At the transition-state theory on ωB97M-V//r2SCAN+rVV10 level, the reaction Hf(NMe2)4 → Hf(NMe2)3* + NMe2* (Hf(NMe2)4 = tetrakis(dimethylamido)hafnium) at a full inhibitor layer of aniline (bound by aniline → C6H6N* + H*; 1.7 per nm²), less one molecule per cell, on bare amorphous HfO$_{2}$ substrate (1.19 nm² supercell, gas pressure 10 Pa) (remark: not checked against measurements; from a constrained structure, not a true saddle; one patch of a glass that a learned potential made; the constraint may raise the top; the reference layer relaxed to a lower form; with estimated vibrations) shows an Arrhenius activation energy of the reaction from the adsorbed state at 250 °C of 1.11 eV, a log10(k/s⁻¹) from the adsorbed state at 250 °C of 2.4 and a log10 of the reaction probability at 250 °C of 0.0.
According to transition-state theory on r2SCAN+rVV10, the reaction HfCp(OMe)3 → C8H13HfO3* + H* (by C-H scission; HfCp(OMe)3 = (cyclopentadienyl)trimethoxohafnium) at a full inhibitor layer of butanethiol (bound by BuSH → C4H9S* + ½ H2; 6.1 per nm²) on W(110) (clean surface) (1.48 nm² supercell, gas pressure 10 Pa) (remark: not checked against measurements; from a constrained structure, not a true saddle; the inhibitors move aside, over an unknown barrier; with estimated vibrations) has an Arrhenius activation energy of the reaction from the adsorbed state at 250 °C of 5.41 eV, a base-10 logarithm of the Arrhenius A factor for reaction from the adsorbed precursor state in s⁻¹ at 250 °C of 7.1, a log10(k/s⁻¹) from the adsorbed state at 250 °C of -45.0 and a log10 of the reaction probability at 250 °C of -60.1.
At the transition-state theory on r2SCAN+rVV10 level, the reaction Ru(PhEt)(Et-chd) → Ru(PhEt)* + Et-chd* (Ru(PhEt)(Et-chd) = (1-ethyl-1,4-cyclohexadiene)(ethylbenzene)ruthenium) on Co(0001) (clean surface) (1.47 nm² supercell, gas pressure 10 Pa) (remark: this method missed its lab check on sticking probabilities; from a constrained structure, not a true saddle; the adsorbed molecule has a nearly broken bond; with estimated vibrations) shows an Arrhenius activation energy of the reaction from the adsorbed state at 250 °C of 1.09 eV, a base-10 logarithm of the Arrhenius A factor for reaction from the adsorbed precursor state in s⁻¹ at 250 °C of 14.7 and a log10(k/s⁻¹) from the adsorbed state at 250 °C of 4.2.
According to transition-state theory on optB88-vdW//r2SCAN+rVV10, the reaction [CH3O3S]* + Ru(EtCp)2 → EtCp* + [CH3O3S]Ru(EtCp)* (Ru(EtCp)2 = bis(ethylcyclopentadienyl)ruthenium) at a full inhibitor layer of methanesulfonic acid (bound by MeSO3H → CH3SO3* + ½ H2; 5.6 per nm²), less one molecule per cell, on clean TiN(100) surface (1.78 nm² supercell, gas pressure 10 Pa) (remark: not checked against measurements; a lower path may exist; from a constrained structure, not a true saddle; with estimated vibrations) has an Arrhenius activation energy of the reaction from the adsorbed state at 250 °C of 7.22 eV, a log10(k/s⁻¹) from the adsorbed state at 250 °C of -56.1 and a log10 of the reaction probability at 250 °C of -65.2.
At the transition-state theory on optB88-vdW//r2SCAN+rVV10 level, the reaction O-H* + HfCl4 → O-HfCl3* + HCl at a full inhibitor layer of (tert-butyl)(dimethylamino)dimethylsilane (bound by SiMe2(tBu)(NMe2) + H* → SiC6H15* + C2H7N; 2.1 per nm²), less one molecule per cell, on amorphous SiO2 with 4.1 OH per nm² (1.45 nm² cell, gas at 10 Pa) (remark: not checked against measurements; one patch of a glass that a learned potential made; the slab has a lower form; with estimated vibrations) shows an Arrhenius activation energy of the reaction from the adsorbed state at 250 °C of 0.54 eV, a log10(k/s⁻¹) from the adsorbed state at 250 °C of 7.9, a log10 of the back-reaction rate constant in s⁻¹ at 250 °C of 11.3 and a log10 of the reaction probability at 250 °C of 0.0.
According to transition-state theory on optB88-vdW//r2SCAN+rVV10, the reaction RuCpEt(CO)2 → Ru(C5H5)Et(CO)* + CO* (RuCpEt(CO)2 = dicarbonyl(cyclopentadienyl)(ethyl)ruthenium) at a full inhibitor layer of butanethiol (bound by BuSH → C4H9S* + ½ H2; 6.1 per nm²) on bare Cu(111) (1.48 nm² cell, gas at 10 Pa) (remark: not checked against measurements; a surface atom is drawn up, over an unknown barrier; from a constrained structure, not a true saddle; its electronic state is in doubt; with estimated vibrations) has an Arrhenius activation energy of the reaction from the adsorbed state at 250 °C of 3.57 eV, a log10(k/s⁻¹) from the adsorbed state at 250 °C of -22.1 and a log10 of the reaction probability at 250 °C of -35.9.
At the transition-state theory on r2SCAN+rVV10 level, the reaction HfCp(NMe2)3 → C11H22HfN3* + H* (by C-H scission; HfCp(NMe2)3 = (cyclopentadienyl)tris(dimethylamido)hafnium) at a full inhibitor layer of 1-octanethiol (bound by OctSH → C8H17S* + ½ H2; 5.7 per nm²), less one molecule per cell, on Ru(0001) (clean surface) (1.57 nm² supercell, gas pressure 10 Pa) (remark: not checked against measurements; from a constrained structure, not a true saddle; the inhibitors move aside, over an unknown barrier; the reference layer relaxed to a lower form; with estimated vibrations) shows an Arrhenius activation energy of the reaction from the adsorbed state at 250 °C of 3.44 eV, a base-10 logarithm of the Arrhenius A factor for reaction from the adsorbed precursor state in s⁻¹ at 250 °C of 8.4, a log10(k/s⁻¹) from the adsorbed state at 250 °C of -24.7 and a log10 of the reaction probability at 250 °C of -39.2.
According to transition-state theory on r2SCAN+rVV10, the reaction O-H* + RuCp2 → O-Ru(C5H5)* + CpH (RuCp2 = bis(cyclopentadienyl)ruthenium) on Si(100)-(2×1), with one OH and one H on each dimer, and every OH on the same side of the row (1.18 nm² cell, gas at 10 Pa) (remark: this method missed its lab check on sticking probabilities; with estimated vibrations) has an Arrhenius activation energy of the reaction from the adsorbed state at 250 °C of 2.07 eV, a base-10 logarithm of the Arrhenius A factor for reaction from the adsorbed precursor state in s⁻¹ at 250 °C of 12.4, a log10(k/s⁻¹) from the adsorbed state at 250 °C of -7.6, a log10 of the back-reaction rate constant in s⁻¹ at 250 °C of 4.6 and a log10 of the reaction probability at 250 °C of -17.2.
According to transition-state theory on ωB97M-V//r2SCAN+rVV10, the reaction N-H* + Ir(MeCp)(chd) → N-Ir(chd)* + MeCpH (Ir(MeCp)(chd) = (1,3-cyclohexadiene)(methylcyclopentadienyl)iridium) on amorphous Si3N4 with 4.3 NH2 and 4.3 NH per nm² (1.16 nm² cell, gas at 10 Pa) (remark: r2SCAN+rVV10 missed its lab check on sticking probabilities; a higher saddle may lie on the way; its edge-sharing tetrahedra may be unusually reactive; one patch of a glass that a learned potential made; the slab has a lower form) has an Arrhenius activation energy of the reaction from the adsorbed state at 250 °C of 2.12 eV, a log10(k/s⁻¹) from the adsorbed state at 250 °C of -8.4 and a log10 of the reaction probability at 250 °C of -17.3.
At the transition-state theory on r2SCAN+rVV10 level, the reaction O-H* + InMe3 → O-InMe2* + CH4 (InMe3 = trimethylindium) at a full inhibitor layer of aniline (bound by aniline + OH* → C6H6N* + H2O; 4.5 per nm²), less one molecule per cell, on a-Al$_{2}$O$_{3}$ (7.2 OH/nm²) (1.11 nm² supercell, gas pressure 10 Pa) (remark: not checked against measurements; one patch of a glass that a learned potential made; the slab has a lower form; with estimated vibrations) shows an Arrhenius activation energy of the reaction from the adsorbed state at 250 °C of 1.34 eV, a base-10 logarithm of the Arrhenius A factor for reaction from the adsorbed precursor state in s⁻¹ at 250 °C of 13.2, a log10(k/s⁻¹) from the adsorbed state at 250 °C of 0.2, a log10 of the back-reaction rate constant in s⁻¹ at 250 °C of -3.9 and a log10 of the reaction probability at 250 °C of -9.1.
According to transition-state theory on optB88-vdW//r2SCAN+rVV10, the reaction HfCl4 → HfCl3* + Cl* on clean RuO$_{2}$(110) surface (1.18 nm² supercell, gas pressure 10 Pa) (remark: r2SCAN+rVV10 missed its lab check on sticking probabilities; its electronic state is in doubt; r2SCAN+rVV10's magnetism here may be an artefact) has an Arrhenius activation energy of the reaction from the adsorbed state at 250 °C of 0.08 eV, a log10(k/s⁻¹) from the adsorbed state at 250 °C of 11.9, a log10 of the back-reaction rate constant in s⁻¹ at 250 °C of 3.4 and a log10 of the reaction probability at 250 °C of 0.0.